DFT results

1. CaNb2Ru3 (space group P4/mmm), W substituting for Nb, 1 in 8: HISS N(E) within ~0.4 eV of EF 0.554 states/eV per atom